Calculated properties

diamond-cubic germanium (Fd-3m), N(Ge)–O(i), net spin 0 μB at charge +1 and 1 μB at charge 0 by HISS (remark: one vibration describes it poorly; such barriers missed their lab check, and real ones can be far lower) -> classical barrier for hole capture at charge state 0 (configuration-coordinate diagram) 0.06 eV, ΔEb for h⁺ capture (Marcus), initial charge state 0 0.02 eV
single Y atom adsorbed on Ru(0001) with a monolayer of H in the fcc hollow sites by RPBE (remark: the same calculation in r2SCAN+rVV10 missed its lab check on metal adatoms; the adatom is metastable, as it's lower once it enters or rearranges the surface) -> adatom binding energy relative to the free atom (negative = bound) -4.119 eV
Gd-doped tetragonal (P42/nmc) HfO2 with Gd on 12.5% of cation sites and compensating vacancies on 3.12% of O sites, clamped to the polar phase's (111) plane at 0% biaxial strain, in its own lowest orientation, one quasi-random Hf28Gd4O62 cell by r2SCAN meta-GGA (remark: not checked against measurements; the tetragonal cell is distorted, and is tetragonal only on average) -> pseudocubic lattice parameter, shortest axis 5.130 angstrom, intermediate axis length of the pseudocubic unit cell 5.143 angstrom, largest pseudocubic lattice parameter 5.152 angstrom
4H-SiC (P63mc), Ti on Si's site next to a vacancy of Si, on the hexagonal site of Si and the quasi-cubic site of Si, net spin 2 μB at charge 0 and 3 μB at charge -1, in a metastable form at charge 0 by HISS (remark: the same atoms are lower as another defect; may be a broken-symmetry spin state; the spin is unsure; the pair isn't bound at some charges) -> offset ΔQ of the potential energy curve minima for charge states 0 and -1 0.73 amu^½ Å, maximum displacement of any atom between the q = 0 and q = -1 geometries 0.06 angstrom
[Ru(SO4)2(H2O)4]2- in aqueous media, octahedral, singlet, ligand bound by 2 sulfuryl O; ligand, in any protonation state: sulfate by B3LYP-D4/C-PCM with no outer waters -> bond length r(O-H) at the H bearing the most positive charge 0.970 angstrom, vibrational ZPE 361.3 kJ mol⁻¹, CN(Ru) 6
antipolar orthorhombic (Pbca) HfO2 with Sc on 3.12% of the cation sites and H on 1.56% of the anion sites, stress-free, one quasi-random Hf31ScO63H cell by DFT (PBEsol) (remark: not checked against measurements) -> pseudocubic lattice parameter, shortest axis 4.990 angstrom, intermediate axis length of the pseudocubic unit cell 5.047 angstrom, largest pseudocubic lattice parameter 5.213 angstrom
amorphous In-Ga-Zn-O (In:Ga:Zn = 4:2:3), In atom (neighbours O at 2.02, 2.06, 2.14, 2.15 and 2.25 Å; nearest metal In at 3.26 Å; 4.81 Å from the defect) at an O vacancy with one H 3.5 Å away (charge 0; as H on metal; the missing O was bonded to 1 In, 1 Ga and 2 Zn; the metals nearest to the vacant site are In at 1.7 Å, In at 2.2 Å, In at 2.3 Å, Zn at 2.9 Å and Ga at 3.4 Å) by LAK on r2SCAN geometries (remark: a learned potential made the glass; this form is never the stable one in HSE06) -> spin-up minus spin-down s-electron count in the atomic PAW sphere 0.003 electrons, p-electron spin moment of the atom within its PAW sphere 0.002 electrons, nd↑ − nd↓ in the atom's PAW sphere 0.001 electrons
hexagonal La2O3 (P-3m1), Si on La's site next to a vacancy of La, charge -1, spin 1/2, about C1 symmetry, nucleus: La with 7 O at 2.36 to 2.88 Å, 4.56 Å from the atom with the most spin by r2SCAN on HSE06 geometries (remark: this charge is never the stable one) -> Voronoi spin population of the atom 0.005 electrons
zinc-blende GaP (F-43m), Ni on Ga's site, in its lowest form at each charge by DD-r2SCAN (remark: the spin is unsure; not checked against measurements) -> isotropic elastic dipole in charge state 0 (positive for lattice expansion) -3.4 eV
Al2O3 (amorphous) on In2O3(001) (bixbyite), O atom (bonded to 2 Al at 1.85 to 2.01 Å and 2 In at 2.24 to 2.37 Å; 1.9 Å from the defect's centre; 0.4 Å into the amorphous Al2O3 from the interface) at an O vacancy (charge +2; 0.1 Å into the amorphous Al2O3 from the interface) in a stack by HSE06 ΔSCF (remark: atoms' shifts narrowly missed their lab check; one small model of the interface; includes a wider rearrangement of the stack) -> O 1s BE shift vs. the same atom without the defect 1.99 eV
amorphous-phase InGaZnO4, reaction In-O + H2 → In-H + H-O of one molecule with one In-O bond, at one 2.19 Å bond picked as typical, with the attacked In bonded to 6 O, and the leaving O to 4 In at angles of 108°, 112° and 139° to the bond by rev-vdW-DF2 on r2SCAN+rVV10 geometries (remark: barely checked against measurements; a learned potential made the glass; other bonds change too; probably about 0.2 eV too low, to judge by coupled cluster on molecules; the search is unsure in glasses with a metal; reducing the cations instead may be far more favourable) -> E(TS) − E(free molecule) − E(empty glass) 1.57 eV, barrier to reaction from the molecule's energetically most favourable state beside the bond 0.86 eV
monoclinic gallia, Au(Ga) defect, charge -2, on the Ga site with 6 O at 1.94 to 2.07 Å, atom: O with 2 Ga at 1.86 to 1.88 Å and 1 Au at 2.04 Å, 2.0 Å from the defect by r2SCAN meta-GGA -> ground-state Bader charge of O -1.17 e, change in O Bader charge relative to the perfect crystal 0.13 e
amorphous Ga-Zn oxide (Ga:Zn = 1:5), O atom (bonded to 4 Zn; 3.75 Å from the defect) at interstitial H (charge -1; as a hydroxyl; nearest metals Ga at 2.4 Å, Zn at 2.4 Å, Zn at 2.8 Å, Zn at 3.0 Å and Zn at 3.1 Å) by r2SCAN meta-GGA (remark: such values missed their lab check; a learned potential made the glass; metals trap two of the electrons, and in HSE06 such forms are almost never as stable as charge +1; includes a lasting rearrangement of the glass) -> ¹⁷O C_Q 1.49 MHz, quadrupolar asymmetry parameter ηQ 0.21
rutile titania, Na(Ti) defect by DD-RSH-CAM -> closest sodium–oxygen distance, charge state -1 2.14 angstrom, Δr(Na) from the lattice site, q = -1 0.15 angstrom
gaseous SbCl2(NEtMe), name: dichloro(ethylmethylamido)antimony by binary-encounter-Bethe (BEB) theory on Hartree-Fock orbitals with an ωB97M-V threshold (remark: not checked against measurements) -> electron energy at which the ionization cross section peaks 71 eV
out-diffusion of H toward the ferromagnetic Co(0001) surface, the most weakly bound atom of an adsorbed layer of 14.7 H atoms/nm² (7 per cell), with the others left on the surface, from its most stable site 2.15 to 4.3 Å deep to that up to 2.15 Å deep by RPBE on rescaled rev-vdW-DF2 geometries (remark: not checked against measurements) -> Ea (overall, without ZPE) 0.59 eV
gas-phase reaction Hf(MeCp)2(CH3)2 + cyclo[OSiH2OSiH2OSiH2] → Hf(OSiH2OSiH2OSiH2(cyclo[C(CH3)CHCHCHCH]))(MeCp)(CH3)2, second reactant: a molecular model of a siloxane ring of three Si; surface modeled: silica by ωB97X-D3(BJ) -> Hf···C distance for the cleaved bond in the product 4.52 angstrom, Mayer bond order of the broken Hf-C bond in the product 0.00, length of the newly formed Hf–O bond in the product 1.96 angstrom, Mayer bond order of the product's new hafnium–oxygen bond 0.92, length of the newly formed Si–C bond in the product 1.90 angstrom, Mayer bond order of the product's new silicon–carbon bond 0.86
amorphous In-Ga-Zn-O (In:Ga:Zn = 10:1:1), O atom (bonded to 4 In; 2.60 Å from the defect) at interstitial H (charge +1; as a hydroxyl; nearest metals Ga at 2.4 Å, In at 2.6 Å, In at 2.8 Å, In at 2.9 Å and Zn at 3.2 Å) by r2SCAN meta-GGA (remark: not checked against measurements; a learned potential made the glass; includes a lasting rearrangement of the glass; without the cell's charged background, about 0.2 eV higher per unit of positive charge; with the core hole its sign may differ) -> initial-state chemical shift of the O 1s binding energy from its mean in the defect-free film -0.35 eV, initial-state O 1s core-level binding energy shift relative to the same atom in the defect-free structure 0.05 eV
amorphous oxide of In and Zn in the atomic ratio 1:2, Zn atom (bonded to 4 O at 1.90 to 2.02 Å), defect-free, quenched sample 3 by HSE06 on r2SCAN geometries (remark: such values missed their lab check; a learned potential made the glass) -> ⁶⁷Zn quadrupole coupling C_Q (eQV_zz/h) -10.8 MHz
interstitial H in amorphous In-Ga-Mg oxide (In:Ga:Mg = 1:1:1), charge -1, as a hydroxyl whose O is bonded to Mg at 2.11 Å, In at 2.18 Å, In at 2.40 Å, with the next O 1.6 Å from H by r2SCAN meta-GGA (remark: a learned potential made the glass; this method's wavenumbers just missed their lab check) -> harmonic O–H bond-stretching wavenumber 2678 1/cm, O–H bond length 1.020 angstrom, net atomic charge of H from Bader analysis 0.63 e
amorphous oxide of In and Zn in the atomic ratio 1:5, In atom (bonded to 6 O; 3.31 Å from the defect) at an O vacancy holding two H (charge +2; as one H on metal and a hydroxyl; the missing O was bonded to 2 In and 2 Zn; nearest metals Zn at 1.9 Å, Zn at 1.9 Å, In at 2.6 Å, In at 2.9 Å and Zn at 3.3 Å) by r2SCAN meta-GGA (remark: such values missed their lab check, which had only other elements; a learned potential made the glass) -> ¹¹⁵In NQCC (C_Q) -274 MHz, quadrupolar asymmetry parameter ηQ 0.25
amorphous In-Ga-Zn oxide (In:Ga:Zn = 1:4:1), Zn atom (neighbours O at 1.89, 1.89, 1.97 and 2.09 Å; nearest metal Zn at 2.74 Å), defect-free, quenched sample 8 by HSE06 ΔSCF on r2SCAN geometries (remark: not checked against measurements; a learned potential made the glass) -> ΔEB(Zn 2p) with respect to the pristine-film Zn average -0.25 eV
Sn-substituted Ruddlesden-Popper Sr5Ti4O13 (1 Sn on Ti sites per 2 f.u.), stress-free, space group C2, the ideal Ruddlesden-Popper cell's axes a ≤ b by DFT-LDA (remark: the same calculation in PBEsol on the r2SCAN+rVV10 structure missed its lab check; its symmetry isn't settled) -> a-axis high-frequency permittivity ε∞ 5.56, high-frequency relative permittivity ε∞ in the b direction 5.56, c-axis electronic dielectric constant 5.41
reaction Ni(iPr-amd)2* + H* → Ni(iPr-amd)* + HiPr-amd* on Ni/Si-terminated NiSi(010) (axes b < a < c), HiPr-amd: N,N'-diisopropylacetamidine, iPr-amd: N,N'-diisopropylacetamidinate by harmonic transition-state theory on rev-vdW-DF2 (remark: this method missed its lab check on barriers; the barrier may be far too high, as the path may not begin at the reactant's lowest pose; only an estimate, as no saddle converged) -> 300 °C reverse rate constant per site at unit coverages, log10(k/s⁻¹) -17.0
fluorinated wurtzite ZnO(10-10) slab, 11.9 F per nm², I atom (in H2ISi; bonded to Si) of reacted SiH2I2 (split into FH2ISi (with F from the slab, with no bond to the surface) and I (on Zn)), coverage 0.75 per nm² by HSE06 ΔSCF on r2SCAN+rVV10 geometries (remark: not checked against measurements; the surface is metastable, as it has a lower form; other products may be lower) -> I 3d5/2 binding energy minus that of I bonded to Si in gaseous SiH2I2 -0.26 eV
amorphous Ga-Zn oxide (Ga:Zn = 1:1), O atom (bonded to 1 Ga and 3 Zn at 1.84 to 2.15 Å), defect-free, quenched sample 3 by HSE06 on r2SCAN geometries (remark: such values missed their lab check; a learned potential made the glass) -> ¹⁷O C_Q -3.21 MHz
polar orthorhombic (Pca21) Hf0.75Zr0.25O2 with Al on 6.25% of the cation sites and compensating vacancies on 1.56% of the O sites, stress-free, one quasi-random Hf23Zr7Al2O63 cell by DFT (PBEsol) -> one third of the trace of the static dielectric tensor at fixed strain 25.2, εaa(0) at fixed strain, a being the long axis 20.9, εb at fixed strain (static) 25.7, κ along the polar axis c (static, fixed strain) 28.8
bare Ni(111), ordered monolayer of the carboxylic acid C7HF5O2 (R-COOH → RCOO* + ½ H2, R = pentafluorophenyl), 3.85 molecules per nm², 2 per cell by optB88-vdW on rev-vdW-DF2 geometries (remark: this kind of calculation missed its lab check; such changes were mostly too negative; noisy by about 0.05 eV) -> ΔΦ 0.14 eV
Ti3AlC(001)/m-HfO2(001)/Ti3AlC(001) stack, Ti atom (bonded to 1 C at 2.12 Å, 1 Cl at 2.43 Å, 4 Al at 2.64 to 3.09 Å and 1 Hf at 3.24 Å; bonded to the added Cl; in the electrode's outer plane) at Cl on O's site (2.2 Å into the monoclinic HfO2(001) from the electrode's outer plane) in a stack by LAK ΔSCF on r2SCAN geometries (remark: atoms' shifts narrowly missed their lab check; one small model of the interface; the stack's own moments are left out) -> Ti 2p3/2 CEBE (zero at EF, scale calibrated to one measured line) 454.13 eV, Ti 2p core-level shift relative to the mean binding energy inside the defect-free electrode 0.02 eV
the gas-phase protolysis AlH(CH3)2 + (CH3)3CNH2 → Al((CH3)3CNH)(CH3)2 + H2 by transition-state theory with Eckart tunneling on PW6B95-D3(BJ)//ωB97X-D3(BJ) (remark: the same calculation in ωB97M-V missed its lab check on rates) -> base-10 logarithm of the limiting high-pressure rate constant k∞ in cm³ molecule⁻¹ s⁻¹ at 100 °C -15.7, base-10 logarithm of the limiting high-pressure rate constant k∞ in cm³ molecule⁻¹ s⁻¹ at 200 °C -15.6, base-10 logarithm of the limiting high-pressure rate constant k∞ in cm³ molecule⁻¹ s⁻¹ at 300 °C -15.5, base-10 logarithm of the limiting high-pressure rate constant k∞ in cm³ molecule⁻¹ s⁻¹ at 400 °C -15.4
zincblende Al0.75Sc0.25N containing substitutional Be (2.08 at.%, cation basis) and O (2.08 at.%, anion basis), stress-free, one quasi-random Al35Sc12BeN47O cell by r2SCAN+rVV10 (remark: not checked against measurements) -> E − Ewz 100.3 meV per formula unit
Hf(CH3O)(CH3)* dissociation into Hf(CH3O)* and CH3* on the Hf/N-terminated HfN(100) surface by rev-vdW-DF2 (remark: this method missed its lab check) -> activation energy (Ea) relative to the adsorbed reactant state 1.49 eV